First-principles data

RbCu4S3 [P4/mmm] / r²SCAN / Im ε_inter at ħω = 0.5 eV: 3.5 / Im ε_inter at ħω = 0.75 eV: 2.0 / Im ε_inter at ħω = 1 eV: 2.7 / Im ε_inter at ħω = 1.25 eV: 2.0 / Im ε_inter at ħω = 1.5 eV: 3.8 / Im ε_inter at ħω = 2 eV: 0.92
PtCd [P4/mmm] / r²SCAN / Im ε_inter at ħω = 0.5 eV: 7.5 / Im ε_inter at ħω = 0.75 eV: 7.3 / Im ε_inter at ħω = 1 eV: 10 / Im ε_inter at ħω = 1.25 eV: 15 / Im ε_inter at ħω = 1.5 eV: 15 / Im ε_inter at ħω = 2 eV: 14
NiZn2 [Pnma] / r²SCAN / Im ε_inter at ħω = 3 eV: 15 / Im ε_inter at ħω = 5 eV: 7.1
VFeRuGe [F-43m] / r²SCAN / Im ε_inter at ħω = 0.5 eV: 49 / Im ε_inter at ħω = 0.75 eV: 41 / Im ε_inter at ħω = 1 eV: 44 / Im ε_inter at ħω = 1.25 eV: 35 / Im ε_inter at ħω = 1.5 eV: 29 / Im ε_inter at ħω = 2 eV: 27
La3Cu4Ge4 [Immm] / r²SCAN / Im ε_inter at ħω = 3 eV: 12 / Im ε_inter at ħω = 5 eV: 8.7
Ca2BiF2 [I4/mmm] / r²SCAN / Im ε_inter at ħω = 0.5 eV: 0.84 / Im ε_inter at ħω = 0.75 eV: 0.22 / Im ε_inter at ħω = 1 eV: 0.09 / Im ε_inter at ħω = 1.25 eV: 0.04 / Im ε_inter at ħω = 1.5 eV: 0.02 / Im ε_inter at ħω = 2 eV: 0.01
La2Ru2In [C2/c] / r²SCAN / Im ε_inter at ħω = 0.5 eV: 38 / Im ε_inter at ħω = 0.75 eV: 32 / Im ε_inter at ħω = 1 eV: 32 / Im ε_inter at ħω = 1.25 eV: 31 / Im ε_inter at ħω = 1.5 eV: 29 / Im ε_inter at ħω = 2 eV: 25
CuAg9 [Cmmm] / r²SCAN / Im ε_inter at ħω = 0.5 eV: 6.1 / Im ε_inter at ħω = 0.75 eV: 1.5 / Im ε_inter at ħω = 1 eV: 0.60 / Im ε_inter at ħω = 1.25 eV: 0.30 / Im ε_inter at ħω = 1.5 eV: 0.17 / Im ε_inter at ħω = 2 eV: 0.14
Pd2AsSe3 [C2/m] / r²SCAN / Im ε_inter at ħω = 0.5 eV: 70 / Im ε_inter at ħω = 0.75 eV: 61 / Im ε_inter at ħω = 1 eV: 51 / Im ε_inter at ħω = 1.25 eV: 45 / Im ε_inter at ħω = 1.5 eV: 38 / Im ε_inter at ħω = 2 eV: 26
antiperovskite Yb3SnO [Pm-3m] / r²SCAN / Im ε_inter at ħω = 0.5 eV: 21 / Im ε_inter at ħω = 0.75 eV: 19 / Im ε_inter at ħω = 1 eV: 16 / Im ε_inter at ħω = 1.25 eV: 17 / Im ε_inter at ħω = 1.5 eV: 17 / Im ε_inter at ħω = 2 eV: 11
FeAuAl2 [P4/mmm] / r²SCAN / Im ε_inter at ħω = 0.5 eV: 49 / Im ε_inter at ħω = 0.75 eV: 31 / Im ε_inter at ħω = 1 eV: 28 / Im ε_inter at ħω = 1.25 eV: 37 / Im ε_inter at ħω = 1.5 eV: 45 / Im ε_inter at ħω = 2 eV: 21
Yb3Rh3Ga8 [Immm] / r²SCAN / Im ε_inter at ħω = 3 eV: 14 / Im ε_inter at ħω = 5 eV: 7.9